Simulation summary

With r2SCAN+rVV10, we obtain for CaF2-type NiSi<sub>2</sub>(111)/monoclinic AlGa<sub>3</sub>N<sub>4</sub>(010) [wurtzite (11-20)] (remark: this method failed a lab check: work of separation) a work of separation of 1.84 J/m². Calculations on a film of hexagonal Nb<sub>2</sub>AlC(0001) on orthorhombic SrBi<sub>2</sub>Ta<sub>2</sub>O<sub>9</sub>(110) with r2SCAN+rVV10 with HSE06 band edges (remark: this method failed a lab check: a barrier's change between two metals on one substrate) yield an electron barrier of 0.356 eV and a hole barrier of 3.38 eV. With r2SCAN+rVV10, we obtain for a Cu(111) coating on rock salt-structured MgO(110) a spacing of 2.20 Å. With r2SCAN+rVV10 with HSE06 band edges, we obtain for Ir(111) on ZrO2(210) (polar orthorhombic hafnia structure) an electron barrier of 2.85 eV. Calculations on a Rh(001) coating on monoclinic tungsten trioxide-structured WO<sub>3</sub>(010) with r2SCAN+rVV10 yield a spacing of 1.55 Å. With r2SCAN+rVV10 with HSE06 band edges, we obtain for a film of hexagonal Dy(10-10) on zircon-type ZrSiO<sub>4</sub>(100) (remark: this method failed a lab check: a barrier's change between two metals on one substrate; 4f levels left out) an electron barrier of 0.979 eV and a hole barrier of 5.51 eV. With r2SCAN+rVV10, we obtain for the LaOCl/MoSTe vdW heterojunction a binding energy of 13.2 meV/Å², a spacing of 3.62 Å and an interface dipole of -0.0545 eV. With HSE06 with r2SCAN's spin-orbit shift, we obtain for MgI2 on Bi2Te2S a calculated upper sheet's gap of 4.25 eV. Calculations on the junction between AlGaN (Al fraction 0.0625) and InAlN (In fraction 0.375) on a (0001) ZnO substrate with HSE06 + SOC yield an electron barrier from the first layer into the second of -0.338 eV, a calculated first layer's gap of 3.14 eV and a calculated second layer's gap of 2.84 eV. Calculations on hexagonal HfB<sub>2</sub>(10-11)/rhombohedral Ga<sub>2</sub>O<sub>3</sub>(0001) with r2SCAN+rVV10 yield a shortest distance across of 2.04 Å and an interface dipole of 0.188 eV. With r2SCAN+rVV10, we obtain for inverse perovskite Ti<sub>3</sub>AlN(110)/t-HfO<sub>2</sub>(100), coincidence cell 2 (remark: this method failed a lab check: work of separation) a work of separation of 2.75 J/m². With DFT-PBEsol, we obtain for orthorhombic Al<sub>4</sub>CaSr (Imm2) a shear modulus of 34 GPa and a Young's modulus of 83 GPa.